DD-r²SCAN run on α-quartz SiO2 in P3221, vacancy of O next to a vacancy of Si, net spin 1 μB at charge +1 and 0 μB at charge 0 (remark: one charge is never the lowest (negative U)) finished: configuration-coordinate difference ΔQ between the q = +1 and q = 0 equilibrium geometries = 3.52 amu^½ Å, ΔR_max between charge states +1 and 0 = 0.25 Å
r2SCAN run on amorphous InGaZnO₄ cooled from the melt at 270 K/ps, O atom (neighbours Ga at 1.86 Å (which has 4 O), In at 2.08 Å (5 O), Zn at 2.24 Å (6 O), In at 2.30 Å (4 O); 3.53 Å from the defect) at an O vacancy holding one H (charge -1; as H on metal; the missing O was bonded to 2 In, 1 Ga and 1 Zn; nearest metals In at 1.9 Å, Ga at 1.9 Å, Zn at 2.0 Å, In at 2.7 Å and Ga at 3.6 Å) (remark: such values missed their lab check; a learned potential made the glass; it may ionize in a larger cell; metals trap two of the electrons, and in HSE06 such forms are almost never as stable as charge +1) finished: ¹⁷O quadrupole coupling C_Q (eQV_zz/h) = -3.05 MHz, EFG asymmetry parameter η = 0.34
HSE06-D3(BJ) on r²SCAN+rVV10 geometries run on bilayer MoS₂ (0° twist, halfway between AbA BcB and AbA CaC), under a normal load of 1 GPa, stacking sequence read from the bottom, uppercase = anion (remark: not checked against measurements; sensitive to the layer spacing, which this method didn't relax) finished: ΔH relative to AbA BcB = 31.38 meV per unit cell
transition-state theory on optB88-vdW//r²SCAN+rVV10 run on clean TiN(100), tricarbonyl(trimethylenemethane)ruthenium adsorbed on a full inhibitor layer of 3-hexyne (bound by hexyne → C6H9* + ½ H2; 2.8 per nm²), less one molecule per cell,, 1.78 nm² supercell (remark: not checked against measurements; its electronic state is in doubt; with estimated vibrations) finished: Arrhenius desorption activation energy of the intact molecule at 250 °C = 0.98 eV, decadic logarithm of the molecular desorption rate constant in s⁻¹ at 150 °C = 8.0, decadic logarithm of the molecular desorption rate constant in s⁻¹ at 250 °C = 10.2, decadic logarithm of the molecular desorption rate constant in s⁻¹ at 350 °C = 11.7